{"compound": "reaction SiH3N(CH3)2* → SiH2N(CH3)2* + H* on Co/Si-terminated CoSi(100) precovered with 1.3 iPr-amd per nm²", "system": "1.56 nm² cell, iPr-amd: N,N'-diisopropylacetamidinate", "method": "RPBE//rev-vdW-DF2", "remark": "the clean surface's cell may differ in width", "transition-state energy relative to that on the clean surface, both referenced to the gas phase [eV]": 1.47}
{"compound": "bare Ru(0001)", "system": "TaCl5 adsorbed, 1.01 nm² cell", "method": "r²SCAN+rVV10", "energy of molecular adsorption, with negative values meaning bound [eV]": -4.08}
{"compound": "gas-phase protolysis Rh(CH2CHCHCH2)Cp + N2H4 → Rh(CH2CHCHCH2)(NH2NH) + CpH", "method": "PW6B95-D3(BJ)//ωB97X-D3(BJ)", "remark": "the same calculation in ωB97M-V missed its lab check on transition metals' reaction enthalpies", "enthalpy of reaction at 298 K [kJ/mol]": 143.3}
{"compound": "a-HfO₂ functionalized with OH at 6.7 groups/nm²", "system": "surface Hf atom (bonded to 6 O, and to O of the adsorbate; 3.3 Å below the adsorbate-free surface's top heavy atom) beside intact adsorbed CF3COOH, adsorbed at an areal density of 0.84/nm²", "method": "HSE06 ΔSCF on r²SCAN+rVV10 geometries", "remark": "its lab check passed, but had no case like this; one small patch, and a learned potential made the glass; its calibration, in a metal, may not carry over; at best metastable, as a reacted form is lower; a bond of the surface opens; less sure for a transition metal in a compound", "Hf 4f7/2 core-level binding energy (CLBE, from the surface's pre-adsorption vacuum level, aligned to one measured peak) [eV]": 20.68}